{"formula": "restructured a-HfO2 with F after adsorption of 6.7 HF molecules per nm²", "case": "1.20 nm² surface cell", "xc": "r²SCAN+rVV10", "remark": "a rebuilt layer, which a real surface needn't reach; from a provisional projection; one patch of a glass that a learned potential made", "average ICOHP(F–Hf) (added F bound to 2 Hf, one or more of which sit over 0.6 Å above it) [eV]": -3.53, "F–Hf bond order ⟨ICOBI⟩ for added F with 2-fold Hf coordination and at least one bonded Hf more than 0.6 Å above it": 0.35}